| crystal | space group | case | method | remark | result |
|---|---|---|---|---|---|
| Ni₈Sn₃ | C2/m | - | r²SCAN | - | lowest optical phonon at the zone centre (negative if imaginary) 72.08 cm⁻¹ |
| TiMnCo₄ | F4̄3m | +3% (001) biaxial strain | LDA (VWN) | - | magnetic moment 1.29 μB/atom |
| Cs₂PdS₂ | Cmc2₁ | -3.6% (100) biaxial strain | HSE06 | doubtful: two programs disagree under PBEsol | energy relative to the unstrained cell 17.95 meV/atom |
| Ti₄CoCu₈Al₃ | P4/mmm | at 8 GPa | r2SCAN+rVV10 | - | density of states within about 0.4 eV of the Fermi level 0.534 states/eV per atom; spin polarisation near the Fermi level 3.43 %; largest spin moment on one atom 1.745 μB |
| AlBNP | P3m1 | - | PET-MAD-S 1.6 (machine-learned potential) | - | volume 11.4 Å³/atom |
| WSn2S5Se | P3m1 | - | HSE06 | doubtful: it includes the strain energy of another functional's geometry | formation energy -0.32 eV/atom |
| Mg₆TiO₈ | Fm3̄m | uniaxially strained by +1% along [001] | CAM-B3LYP | - | calculated band gap 8.77 eV |
| Pt₅InGe | P4/mmm | - | HISS | - | bulk modulus 222 GPa |
| Ba₃ScBi₂O₉ | P3̄m1 | - | MACE-MPA-0 (machine-learned potential) | - | volume 15.9 Å³/atom |
| Co₄CuIn₃ | P4/mmm | - | r²SCAN | - | transverse speed of sound in a polycrystal 2.447 km/s; elastic Debye temperature 335.3 K |
| Al₅NP₂As₂ | R3m | - | LDA | - | formation energy -0.56 eV/atom |
| ZnGa₂S₄ | P3̄m1 | - | r2SCAN+D3(BJ) | - | formation energy -0.79 eV/atom |
| Re₃Ir | Pm3̄m | - | r2SCAN+SOC | - | density of states within about 0.2 eV of the Fermi level 0.682 states/eV per atom |
| TlInF₂ | Amm2 | - | optB88-vdW | without LO-TO splitting | highest zone-center phonon 241 cm-1 |
| SOCl₂ | P2₁/c | at 4 GPa | r2SCAN+D3(BJ) | - | volume 18.7 Å³/atom |
| ordered Hf₀.₅Ti₂.₅Ge₂ | P4/m | - | mBEEF | - | volume 16.3 Å³/atom |